Simulation summary

Formula	Space group	Method	Remark	Direct optical absorption onset E_onset at 1 μm⁻¹ [eV]	Computed onset–gap separation (E_onset − E_gap) [eV]	Direct optical absorption onset E_onset at 10 μm⁻¹ [eV]	α at 589 nm (direct transitions only) [per μm]	Ideal solar conversion efficiency of a 0.5 micron thick PV cell without phonon-assisted absorption [%]
BaHf4(PO4)6	R-3	r2SCAN shifted to the HSE06 gap	-	7.12	0.11	7.33	0.00	0.0
C12H12N2O2S2Zn	Fdd2	r2SCAN+rVV10 shifted to the HSE06 gap	-	3.09	0.00	3.17	0.00	3.6
Sr2Cu(HSeO3)2(SeO3)2	P-1	r2SCAN shifted to the HSE06 gap	-	4.17	0.06	4.17	0.00	0.0
CsYIn2Br6	R3	r2SCAN+rVV10 shifted to the HSE06 gap	-	4.07	0.25	4.07	0.00	0.0
C9H20Cl2N2O5Pt	P-1	r2SCAN+rVV10 shifted to the HSE06 gap	-	4.26	0.16	5.28	0.00	0.0
C14H14O2S2	P-1	r2SCAN+rVV10 shifted to the HSE06 gap	-	3.79	0.06	3.82	0.00	0.3
Rb2ZrF6 (rubidium hexafluorozirconate)	P-3m1	r2SCAN shifted to the HSE06 gap	-	9.26	0.12	9.34	0.00	0.0
Rb3NaF4	I4/mmm	r2SCAN shifted to the HSE06 gap	-	7.63	0.17	8.49	0.00	0.0
YCrCl6	C2	r2SCAN+U+rVV10 shifted to the HSE06 gap	-	4.26	0.23	4.50	0.00	0.0
C7H10AgClN2O4	P-1	r2SCAN+rVV10 shifted to the HSE06 gap	-	4.13	0.08	5.51	0.00	0.0
C10H16N2S2	C2/c	r2SCAN+rVV10 shifted to the HSE06 gap	-	4.06	0.02	4.39	0.00	0.0
RaPbBr4	P4/mmm	r2SCAN+rVV10 shifted to the HSE06 gap	-	3.70	0.20	4.82	0.00	0.5
C7H14ClN10NdO6	P-1	r2SCAN+rVV10 shifted to the HSE06 gap	4f levels left out	5.36	0.03	5.46	0.00	0.0
C13H9N3O4Se	P-1	r2SCAN+rVV10 shifted to the HSE06 gap	-	3.16	0.08	3.39	0.00	3.0
Tl2PaI2Cl4	C2/m	r2SCAN+rVV10 shifted to the HSE06 gap	-	4.17	1.09	5.32	0.00	0.6
C6H14Mn2N2O10P2	P2_1/c	r2SCAN+rVV10 shifted to the HSE06 gap	-	3.86	0.03	4.15	0.00	0.1